Calculated properties

## iridium (Fm-3m), freestanding 1.16-nm-thick (100)-oriented thin film, thickness: 6 atomic layers, top-side adsorbate: ordered H at 6.7 atoms/nm², temperature: 300 K, transport direction: [011]
r2SCAN results
remark: not checked against measurements
width-normalised Sharvin conductance GSh/W: 20.8 G₀/nm
ballistic conductance per unit area: 1.39 ×10¹⁵ S/m²
ballistic G/A as a fraction of the bulk value: 0.694
conductivity normalised by its bulk value at the same constant τ: 0.508
G_bal/G_bal,clean along the same crystal direction: 0.821

## Ti3AlC2 (P63/mmc), r2SCAN structure
HSE06 + Boltzmann transport with a constant mean free path results
remark: the same calculation in r2SCAN missed its lab check; so anisotropic that a polycrystal's value can lie far from the mean
apparent charge-carrier density from the modulus of the mean Hall constant at 295 K: 1.79 ×10²² cm⁻³
Hall-effect mobility at 295 K per nm of carrier mean free path: 1.73 cm²/(V s)

## dissociation step CH2C(ad) → CH2(ad) + C(ad) on δ-Ni2Si(100) with nickel termination (unit cell with b < a < c)
r2SCAN+rVV10//rev-vdW-DF2 results
remark: not checked against measurements
energy of reaction with all species adsorbed separately: 1.08 eV

## the gas-phase reaction RhO2 → Rh + O2
ωB97M(2)//PBE0-D3(BJ) results
remark: not checked against measurements; spin-orbit coupling is treated only roughly; a ground state's spin is unsure
ΔH_rxn at 298 K: 397.4 kJ/mol

## the aqueous cleavage of the Ge-O bond of Ge(OH)3-OGe(OH)3 (a cluster model of GeO2) by two HF, 3 further explicit waters, etchant at 1 mol/L, its parts already together, associative path
r2SCAN-D4/SMD//B3LYP-D4 results
remark: this method missed its lab check
ΔG‡ at 25 °C (maximum rise in G from the reactants or any prior minimum): 20.5 kJ/mol
log10 k (Eyring, per bond, k in s⁻¹, 25 °C, 1 M preassociated etchant): 9.2

## Nb2GaC MAX phase (P63/mmc), r2SCAN structure
HSE06 results
a-axis ρ₀λ figure of merit in the constant-mean-free-path approximation: 10.9 ×10⁻¹⁶ Ω m²
ρ₀λ product along c (constant mean free path approximation): 27.3 ×10⁻¹⁶ Ω m²
ρ×λ figure of merit (constant mean free path, from the isotropic average of the conductivity tensor): 13.6 ×10⁻¹⁶ Ω m²

## pair of neutral Be and Cr atoms in vacuum, pair energy minus the sum of the isolated-atom energies, lowest state found
scalar-relativistic CCSD(T) results
remark: not checked against measurements
interatomic potential at 0.3 Å: 896.6 eV
interatomic potential at 0.35 Å: 613.1 eV
interatomic potential at 0.4 Å: 436.2 eV
interatomic potential at 0.45 Å: 321.3 eV
interatomic potential at 0.5 Å: 243.1 eV
interatomic potential at 0.6 Å: 144.0 eV

## Gd,Sc-codoped t-ZrO2 (P42/nmc) with 6.25% Gd and 6.25% Sc on the cation sublattice and 3.12% of O sites vacant for charge compensation, fully relaxed, single Zr28Gd2Sc2O62 SQS
HSE06 results
remark: not checked against measurements; the tetragonal cell is distorted, and is tetragonal only on average; 4f levels left out
theoretical Eg (counting any defect levels): 5.51 eV

## titanium nitride (Fm-3m), interstitial zinc
r2SCAN results
remark: not checked against measurements
heat of solution of Zn from bulk zinc: 9.28 eV

## the gas-phase dissociation TiF2(OH)2⁻ → TiF(OH)2⁻ + F
ωB97M-V//ωB97X-D3(BJ) results
remark: not checked against measurements
dissociation energy at 0 K: 6.24 eV

## Al(C2H5)F adsorbed on Al-terminated Al3Ti(110)
RPBE//rev-vdW-DF2 results
remark: the same calculation in rev-vdW-DF2 missed its lab check
formation energy referenced to solid Al and gas-phase CH4, HF and H2: -0.43 eV

## prereaction complex for gas-phase formation of NiH(CH3O)(CO)3 from Ni(CO)3 and CH3OH by oxidative addition (OA), singlet spin state
PBE0-D3(BJ)//ωB97X-D3(BJ) results
remark: not checked against measurements
298 K enthalpy referenced to the isolated reactants: -25.4 kJ/mol